Simulation summary

Crystal, Method, Remark, Reaction enthalpy at 298 K [kJ/mol]
the gas-phase reaction Mo(N(CH3)2)4 → Mo(N(CH3)2)3 + N(CH3)2, r²SCAN-D4//PBE0-D3(BJ), not checked against measurements, 268.5